r2SCAN with semicore states run on low-density a-InGaZnO4 (ρ = 5.24 g/cm³), O atom (bonded to 2 In and 2 Zn at 1.98 to 2.19 Å), defect-free, melt-quenched sample 5 (remark: such values missed their lab check; a learned potential made the glass) finished: quadrupole coupling C_Q of ¹⁷O = 2.36 MHz